First-principles data

| Crystal | Theory | Remark | Result |
|---|---|---|---|
| a-Ag₆Ge₂₂Te₄₉Se₂₃ | r²SCAN+rVV10 | a learned potential made the glass | material density 5.412 g/cc; tensile modulus 21.3 GPa; mean coordination number (MCN) 2.84; mean bond length ⟨d⟩ 2.648 Å; per-atom formation energy -0.00561 eV/atom |
| a-Si₀.₅₁Y₀.₁₉Mg₀.₁₈Ba₀.₁₂O₁.₂₀₇N₀.₂₆₅ | r²SCAN | a learned potential made the glass | static relative permittivity 10.4 |
| a-Ge₂₅As₉Se₆₆ | r²SCAN | a learned potential made the glass | static relative permittivity 9.34 |
| amorphous Hf74Mg19Al7 oxynitride with 48% N | r²SCAN with HSE06's shift | a learned potential made the glass | calculated E_Tauc 3.44 eV; refractive index at 633 nm 2.355 |
| a-Ge₄₀Te₃₈.₄Se₂₁.₆ | HSE06 | a learned potential made the glass | calculated band gap excluding tail states 1.42 eV |
| amorphous 85HfO₂·8SiO₂·7ZrO₂ | r²SCAN | a learned potential made the glass | static relative permittivity 19.0 |
| amorphous Co63Nb20P17 | r²SCAN | a learned potential made the glass | material density 8.303 g/cc; mean coordination number (MCN) 12.0; mean bond length ⟨d⟩ 2.581 Å; per-atom formation energy -0.193 eV/atom |
| a-As₂₂Te₅₀Se₆S₂₂ | r²SCAN with HSE06's shift | a learned potential made the glass; this method failed a lab check: Tauc gap, between like materials | calculated E_Tauc 0.822 eV |
| amorphous 33.3Ta₂O₅·26.7TiO₂·40TeO₂ | r²SCAN with HSE06's shift | a learned potential made the glass | calculated E_Tauc 3.91 eV; refractive index at 633 nm 2.176 |
| a-Ge₁₅Te₄₅Se₄₀ | r²SCAN with HSE06's shift | a learned potential made the glass | refractive index at 1550 nm 3.545 |
| a-Ge₃₆Te₃₅Se₂₉ | r²SCAN with HSE06's shift | a learned potential made the glass | refractive index at 1550 nm 3.506 |
| amorphous 63Al₂O₃·31.9MgO·5La₂O₃ | r²SCAN with HSE06's shift | a learned potential made the glass | refractive index at 633 nm 1.693 |
| a-Ge₃₀Sb₃₈Te₃₂ | r²SCAN with HSE06's shift | a learned potential made the glass | refractive index at 1550 nm 5.591 |
| a-Mg₀.₅Si₀.₅O₀.₈₁₄N₀.₄₅₈ | a learned potential | - | mass density ρ_m 2.807 g/cc; number density 84.16 atoms/nm³; average cation coordination number 4.393 |
| amorphous 83SiO₂·17TiO₂ | r²SCAN | a learned potential made the glass | static relative permittivity 4.74 |
| amorphous 48.1Ta₂O₅·47.3TiO₂·4.6Al₂O₃ | r²SCAN | a learned potential made the glass | static relative permittivity 20.3 |
| a-Si₀.₇₉Sr₀.₁₄Ba₀.₀₇O₀.₂₉₇N₀.₉₉₅ | r²SCAN | a learned potential made the glass | static relative permittivity 9.94 |
| amorphous 30.8Ta₂O₅·23.1Nb₂O₅·35.4TiO₂·10.8SiO₂ | r²SCAN+rVV10 | a learned potential made the glass | material density 5.487 g/cc; tensile modulus 85.1 GPa; average cation coordination number 5.48; mean bond length ⟨d⟩ 1.932 Å; per-atom formation energy -3.01 eV/atom |
| a-Ge₁₃Te₅₃Se₃₄ | r²SCAN with HSE06's shift | a learned potential made the glass | refractive index at 1550 nm 3.870 |
| amorphous 84SiO₂·16SrO | a learned potential | - | mass density ρ_m 2.589 g/cc; number density 66.05 atoms/nm³; average cation coordination number 4.41 |
| amorphous Al53Hf29Si18 oxide | r²SCAN | a learned potential made the glass | static relative permittivity 10.8 |
| amorphous 39.2B₂O₃·27.5Al₂O₃·33.3SiO₂ | r²SCAN+rVV10 | a learned potential made the glass | material density 2.271 g/cc; tensile modulus 60.2 GPa; average cation coordination number 3.66; mean bond length ⟨d⟩ 1.588 Å; per-atom formation energy -2.81 eV/atom |
| amorphous 80SnO₂·20MgO | r²SCAN with HSE06's shift | a learned potential made the glass | refractive index at 633 nm 2.001 |
| amorphous 34.2Bi₂O₃·65.8TiO₂ | r²SCAN+rVV10 | a learned potential made the glass | material density 6.742 g/cc; tensile modulus 75.9 GPa; average cation coordination number 5.65; mean bond length ⟨d⟩ 2.142 Å; per-atom formation energy -2.40 eV/atom |